Simulation summary

r2SCAN+rVV10 gives triclinic Rb₄PdP₂S₈ (space group P1̄) a shortest P–S bond length of 2.01 Å, a shortest Pd–S bond length of 2.34 Å and a shortest Rb–S bond length of 3.27 Å.
r2SCAN+rVV10 predicts that triclinic C₉H₁₀ClN₃O₅Ru (space group P1̄) has a shortest Ru–Cl bond length of 2.46 Å.
r2SCAN predicts that V4Fe (space group C2/m) has a nearest-neighbour spacing d(V–V) of 2.48 Å and a shortest V–Fe bond length of 2.52 Å.
r2SCAN+rVV10 predicts that trigonal NaLiCdTe₂ (space group P3m1) has a shortest Li–Te bond length of 2.78 Å, a shortest Cd–Te bond length of 2.79 Å and a shortest Na–Te bond length of 3.15 Å.
r2SCAN+rVV10 predicts that CsLaIn2Cl6 (space group R3) has a shortest La–Cl bond length of 2.77 Å, a shortest In–Cl bond length of 2.92 Å and a shortest Cs–Cl bond length of 3.33 Å.
r2SCAN+rVV10 gives monoclinic BaSr₃Zr₄Se₁₂ (space group Pm) a shortest Zr–Se bond length of 2.57 Å, a shortest Sr–Se bond length of 3.13 Å and a shortest Ba–Se bond length of 3.28 Å.
r2SCAN predicts that rhombohedral Hf₂Se₃ (space group R3̄) has a shortest Hf–Se bond length of 2.68 Å.
r2SCAN predicts that RbF (space group Pm-3m) has a shortest Rb–F bond length of 2.92 Å.
r2SCAN+U+rVV10 predicts that monoclinic NiTc₂O₈ (space group C2/m) has a shortest Tc–O bond length of 1.67 Å and a shortest Ni–O bond length of 1.96 Å.
r2SCAN predicts that rhombohedral Hf₂S₃ (space group R3̄) has a shortest Hf–S bond length of 2.56 Å.
r2SCAN predicts that tetragonal MnPt₈ (space group I4/mmm) has a nearest-neighbour spacing d(Pt–Pt) of 2.73 Å and a shortest Mn–Pt bond length of 2.75 Å.
r2SCAN gives monoclinic Mn₃Ga₄ (space group C2/m) a shortest Mn–Ga bond length of 2.56 Å.
r2SCAN+U gives Fe4Ti2O9 (space group P1) a shortest Ti–O bond length of 1.83 Å and a shortest Fe–O bond length of 1.93 Å.
r2SCAN+rVV10 predicts that monoclinic KOH·4H₂O (space group P2₁/c) has a shortest O–H bond length of 0.97 Å and a shortest K–O bond length of 2.73 Å.
r2SCAN+rVV10 predicts that monoclinic Sr₂LaUS₆ (space group P2₁/c) has a shortest U–S bond length of 2.60 Å, a shortest La–S bond length of 2.85 Å and a shortest Sr–S bond length of 2.97 Å.
r2SCAN predicts that monoclinic BaBe₂H₆ (space group C2/c) has a shortest Be–H bond length of 1.41 Å and a shortest Ba–H bond length of 2.55 Å.
r2SCAN+rVV10 predicts that orthorhombic CsRb₂IrBr₆ (space group Pmmn) has a shortest Ir–Br bond length of 2.49 Å, a shortest Rb–Br bond length of 3.37 Å and a shortest Cs–Br bond length of 3.43 Å.
r2SCAN gives full-Heusler ScPt₂Sn a shortest Pt–Sn bond length of 2.84 Å and a shortest Sc–Pt bond length of 2.84 Å.
r2SCAN+rVV10 predicts that trigonal Cs₃Na₂LaCl₉ (space group P3̄m1) has a shortest Na–Cl bond length of 2.67 Å, a shortest La–Cl bond length of 2.75 Å and a shortest Cs–Cl bond length of 3.77 Å.
r2SCAN+rVV10 predicts that trigonal Li₂PuI₆ (space group P3̄1m) has a shortest Li–I bond length of 2.98 Å and a shortest Pu–I bond length of 3.00 Å.
r2SCAN gives monoclinic HgCrTeO₆ (space group C2/c) a shortest Cr–O bond length of 1.86 Å, a shortest Te–O bond length of 1.92 Å and a shortest Hg–O bond length of 2.07 Å.
r2SCAN gives monoclinic ZnInGa₄ (space group C2/m) a nearest-neighbour spacing d(Zn–Zn) of 2.53 Å, a shortest Zn–Ga bond length of 2.57 Å, a nearest-neighbour spacing d(Ga–Ga) of 2.62 Å and a shortest In–Ga bond length of 2.90 Å.
r2SCAN predicts that hexagonal Zr₂FeGa₃ (space group P6₃/mmc) has a shortest Fe–Ga bond length of 2.59 Å, a nearest-neighbour spacing d(Ga–Ga) of 2.59 Å and a shortest Zr–Ga bond length of 2.99 Å.
r2SCAN predicts that tetragonal Cu₅InGe (space group P4/mmm) has a shortest Cu–Ge bond length of 2.41 Å, a nearest-neighbour spacing d(Cu–Cu) of 2.67 Å and a shortest Cu–In bond length of 2.67 Å.
r2SCAN+U gives orthorhombic NaLiCuF₄ (space group Imma) a shortest Cu–F bond length of 1.88 Å, a shortest Li–F bond length of 1.92 Å and a shortest Na–F bond length of 2.16 Å.
r2SCAN+rVV10 predicts that monoclinic barium thiosilicate (Ba₂SiS₄) (space group P2₁/c) has a shortest Si–S bond length of 2.12 Å and a shortest Ba–S bond length of 3.07 Å.
r2SCAN gives Fr2TlF3 (space group Cmcm) a shortest Tl–F bond length of 2.39 Å and a shortest Fr–F bond length of 3.02 Å.
r2SCAN gives orthorhombic La₂Au₃Zn₂ (space group Cmcm) a shortest Au–Zn bond length of 2.63 Å and a shortest La–Au bond length of 3.14 Å.
r2SCAN gives monoclinic Rb₃Dy₂ErO₆ (space group C2/m) a shortest Er–O bond length of 2.29 Å, a shortest Dy–O bond length of 2.31 Å and a shortest Rb–O bond length of 2.90 Å.
r2SCAN+rVV10 gives Zn2(TeO3)Cl2 (space group Pccn) a shortest Te–O bond length of 1.88 Å, a shortest Zn–O bond length of 1.93 Å and a shortest Zn–Cl bond length of 2.22 Å.
r2SCAN+rVV10 gives monoclinic Rb₂NaPuCl₆ (space group P2₁/c) a shortest Pu–Cl bond length of 2.71 Å, a shortest Na–Cl bond length of 2.72 Å and a shortest Rb–Cl bond length of 3.28 Å.
r2SCAN+rVV10 predicts that NbSeS (space group P-6m2) has a shortest Nb–S bond length of 2.50 Å and a shortest Nb–Se bond length of 2.59 Å.